Simulation summary

crystal; space group; theory; result; observed
CaLi2S4Si; I-42m; r2SCAN, for one domain at 0 K; absolute c-axis piezoelectric strain coefficient d33 0.0 pC/N; -
bismuth scandium sulfide Bi3ScS6; R-3; AMSET without the carriers' screening of phonons (r2SCAN's bands fitted to HSE06's, with spin-orbit coupling); "AMSET hole drift mobility at T = 900 K 1 cm²/Vs; maximum p-type power factor at 900 K from AMSET 3.8 μW/(cm K²); p-type Seebeck coefficient S (10¹⁹ cm⁻³, 900 K, AMSET) 562 μV K⁻¹; maximum p-type thermoelectric figure of merit at 900 K (assumed κL) 0.31; hole mobility μh at 900 K along the second-highest-mobility axis (AMSET) 1 cm²/Vs; polar optical phonon scattering rate of holes in the pure crystal at 900 K 581.6 per ps"; -
orthorhombic O5TiY2; -; r2SCAN meta-GGA; formation energy from the elements -3.74 eV per atom; -
Ra2Mn2Bi2O; P63/mmc; r2SCAN+rVV10; mean atomic volume 30.0 Å3/atom; -
W2C; Pbcn; r2SCAN meta-GGA; "volumetric mass density 16.91 g/cm3; energy above the lowest-energy combination of other phases 113 meV per atom; atomisation energy per atom 7.86 eV per atom; DOS at the Fermi level 0.45 per eV per atom"; "W2C (hexagonal): cohesive energy = 8.44 eV per atom (atomization energy from thermochemical data at 298 K); W2C (β): density = 17.34 g/cm³ (X-ray density)"
La2MgO12Sr2Ti3; P1; r2SCAN+rVV10; "volumetric mass density 5.65 g/cm3; energy above the lowest-energy combination of other phases 16 meV per atom; atomisation energy per atom 6.72 eV per atom"; -
Al4C2SeS; I-4; r2SCAN with independent particles and HSE06's gap, at long wavelengths; "Δn(ω→0) in the IPA 0.070; index of refraction n(λ → ∞) at the independent-particle level 2.48"; -
tantalum vanadium carbide TaV2C; Cmcm; DFT (PBEsol); electrical resistivity of a square nanowire 8 nm wide at 300 K (with SOC) 33.2 μΩ-cm; -